RbSc3S4 (P63/mmc) by r²SCAN -> shear modulus 40 GPa, Young's modulus 102 GPa
Cd3SeS2 (Fdd2) by r²SCAN+rVV10 -> shear modulus 16 GPa, Young's modulus 43 GPa
Sr3Ga2As4 (C2/c) by r²SCAN -> shear modulus 28 GPa, Young's modulus 70 GPa
Mg₇ReO₆(O₂)₅ (P1) by r²SCAN -> shear modulus 70 GPa, Young's modulus 175 GPa
cryolite-type sodium hexafluorochromate(III) by r²SCAN+rVV10 -> shear modulus 29 GPa, Young's modulus 75 GPa
Nd₂W₂C₃ (C2/m) by r²SCAN -> shear modulus 99 GPa, Young's modulus 246 GPa
Lu2H3 (P42/mcm) by r²SCAN -> shear modulus 57 GPa, Young's modulus 140 GPa
melilite-type Sr₂MnGe₂OS₆ by r²SCAN -> shear modulus 20 GPa, Young's modulus 53 GPa